Simulation summary

* InHf3N (Cmcm): r²SCAN+rVV10 enthalpy of formation -1.01 eV/atom
* Sn3SiO5 (P21): the study of doping limits (r²SCAN, against HSE06's band edges) n-type Fermi-level limit below EC 1.04 eV, p-type doping limit relative to the valence band maximum 0.54 eV
* layered perovskite dirubidium manganese tetrafluoride: r²SCAN+U bulk modulus K 45 GPa
* alpha-pentatantalum trisilicide (I4/mcm), (112)-oriented surface: r2SCAN WF 3.88 eV
* Zn3La4O9 (Pnma): r2SCAN shear modulus G 50 GPa, Young's modulus of elasticity 130 GPa
* BiLa3Se6 (Cmc21): r²SCAN+rVV10 density 5.98 g/cc, E_compound − E_competing phases 58 meV per atom, E_coh per atom 4.96 eV/atom
* Ga3Ba3N5 (C2/c): r2SCAN bulk modulus K 85 GPa
* La5Ge3N (I4/mcm): r²SCAN+rVV10 density 6.29 g/cc, E_compound − E_competing phases 29 meV per atom, E_coh per atom 5.32 eV/atom, DOS at the Fermi level 0.11 per eV per atom